DFT results

Compound & Space group & Functional & Result \\
\hline
Y5Mg4In & P4/mmm & r2SCAN & EFG Vzz (In) -6.62 ×10²¹ V/m²; electric field gradient asymmetry η at the indium nucleus 0.00; absolute value of eQV_zz/h at the indium nucleus 124 MHz; highest nuclear quadrupole resonance frequency of indium 20.6 MHz \\
In5Bi2 intermetallic & C2/m & r2SCAN+rVV10 & dNN(In–In) 2.99 Å; nearest-neighbour In–Bi distance 3.13 Å \\
La6AsSe5 & C2/m & r2SCAN+rVV10 & interband ε2 at 0.5 eV 4.3; interband ε2 at 0.75 eV 2.1; interband ε2 at 1 eV 1.5; interband ε2 at 1.25 eV 1.1; interband ε2 at 1.5 eV 1.4; interband ε2 at 2 eV 1.9 \\
CrNi2Pd6 intermetallic & C2/m & r2SCAN & net magnetic moment μ 0.1 μB per atom \\